| Compound | Space group | Method | Result |
|---|---|---|---|
| CuCdFeF₆ | P3̄1c | r²SCAN | magnetic moment 0.6 μ_B/atom |
| InGaNAs | P3m1 | MACE-MPA-0 (machine-learned potential) | average volume per atom 20 Å^3/atom |